| compound | space group | system | theory | remark | result |
|---|---|---|---|---|---|
| Ba5Ga2Bi5 | C2/m | (110) surface, 4.5 Å film | LDA | - | work function 2.5 eV |
| AlPd2(100) slab | Pnma | 10.8 Å thick layer | PBEsol | - | work function 4.4 eV |
| InAgAu2Co(11-20) slab | P3m1 | 6.5 Å thick layer | r2SCAN | - | mean distance to the nearest neighbour 2.659 Å; distance between the film's outermost nuclei 4.975 Å; shortest distance between two atoms 2.537 Å |
| ScNi2Pt2Au | Imm2 | - | LDA | doubtful: it includes the strain energy of another functional's geometry | energy of mixing from ScNi4Au and ScPt4Au in the F-43m structure -64.70 meV/atom |
| Ti6VCrMn8 | I4/mmm | - | HSE06 | - | calculated band gap 0.0 eV |
| Ga5W4Ta2B3 | C2 | - | SCAN+rVV10 | - | calculated band gap 0.0 eV |
| AlZnTi2(110) slab | P4/mmm | 3.9 Å thick layer | PBEsol | - | work function 3.8 eV |
| Y2CsF7 | Cmmm | V_F⁰ center (site 1 of 3), supercell size: 40 atoms | r2SCAN | - | net spin moment of the cell 1 μB; largest spin moment on one atom 0.056 μB |